| Crystal | Space group | System | Method | Remark | Result | expt. |
|---|---|---|---|---|---|---|
| NaHgPO₄ | Cmcm | arsenic atom occupying a phosphorus lattice site, 1 out of 4 | DFT-HSE06 | doubtful: it includes the strain energy of another functional's geometry | substitutional energy 4.25 eV | - |
| In3AlNP3 | R3m | - | DFT-PBEsol | - | theoretical ε(lowest unoccupied) − ε(highest occupied) 0.000 eV | - |
| CoGe₂(100) surface | C2/m | 7.2-Å-thick slab | SOGGA | doubtful: it includes the strain energy of another functional's geometry | surface energy γ 1.38 J/m^2 | - |
| Ga6P2AsSb3 | P1 | neutral P vacancy (site 2 of 2), 24-atom cell, from the pure elements | DFT-r2SCAN | - | energy of formation 3.01 eV | - |
| HfNi₃Ge₂ | P6₃/mmc | - | SevenNet-0 (machine-learned potential) | - | lowest zone-center optical phonon frequency (negative if imaginary) 26.00 1/cm | - |
| TaZn₃(0001) surface | P6₃/mmc | 15.5-Å-thick slab | DFT-PBEsol | - | E_vac − EF 4.29 eV | - |
| Nb₂Au(100) surface | P4/nmm | 10.1-Å-thick slab | r2SCAN+rVV10 | - | surface energy γ 2.54 J/m^2 | - |
| Pt₄Pd₃(100) surface | Immm | 6.9-Å-thick slab | EAM (force field) | - | surface energy γ 2.24 J/m^2 | - |
| Mo₂C(101̄0) surface | P3̄1m | 18.0-Å-thick slab | r2SCAN+SOC | - | E_vac − EF 4.39 eV | Mo2C (phase not stated): work function 4.74 eV |
| TlMnAsI₆(112̄0) surface | P312 | 3.7-Å-thick slab | DFT-HSE06 | - | theoretical bandgap energy 2.27 eV | - |
| Al2Ge2O7 | C2/c | (001) surface, 9.1 Å film | DFT-r2SCAN | - | ionisation energy 8.29 eV | - |
| BeAg2SiSe4 | I-4 | Zn substituting for Ag (site 1 of 2), 1 in 10 | DFT-HSE06 | - | theoretical max. energy gap near EF 2.216 eV; theoretical ε(lowest unoccupied) − ε(highest occupied) 0.000 eV | - |